{"formula": "Ti3Al7", "sg": "P-1", "case": "Al-site Sn (site 3 of 4), 1/21 substitution", "xc": "r²SCAN+SOC", "electronic DOS in a window of about ±0.4 eV centered on the Fermi energy [states/eV per atom]": 0.450}
{"formula": "Rh5Pt2", "sg": "I4/mmm", "case": "neutral Rh vacancy (site 3 of 3), 35-atom cell", "xc": "r2SCAN meta-GGA", "electronic DOS in a window of about ±0.4 eV centered on the Fermi energy [states/eV per atom]": 1.387}